DFT results

Pt3Al (I4/mcm), Au substituting for Pt (site 1 of 2), 1 in 24
functional: DFT (PBEsol)
density of states within about 0.4 eV of the Fermi level: 0.495 states/eV per atom